DFT results

| Crystal | Symmetry | System | Theory | Remark | Enthalpy of formation [eV per atom] |
|---|---|---|---|---|---|
| triclinic CsZnBAsPO8 | P1, No. 1 | - | MACE-MPA-0 (machine-learned potential) | - | -2.10 |
| rhombohedral ScGa2AlO6 | R3, No. 146 | - | PBEsol | - | -2.64 |
| monoclinic VSnSe4 | P2/m, No. 10 | - | PBE+D3(BJ) | - | -0.45 |
| rhombohedral Sb2Se2Te | R3m, No. 160 | freestanding sheet, 1 layer thick | r2SCAN+D4 | doubtful: it includes the strain energy of another functional's geometry | -0.18 |